Calculated properties

We ran PBEsol on r2SCAN geometries on Ag impurity in ZrN (#225) (rich limits set by the pure elements or spontaneous vacancies, ignoring other compounds) (remark: the same calculation in r2SCAN missed its lab check) and found that its Q (V_Zr mechanism, equilibrium, Zr-rich, from the most stable site) is 6.54 eV, its activation energy for N-vacancy-mediated diffusion at equilibrium under Zr-rich conditions, referenced to the most stable site is 3.26 eV, its activation energy for Zr-vacancy-mediated diffusion at equilibrium under N-rich conditions, referenced to the most stable site is 3.38 eV and its Q (V_N mechanism, equilibrium, N-rich, from the most stable site) is 11.98 eV.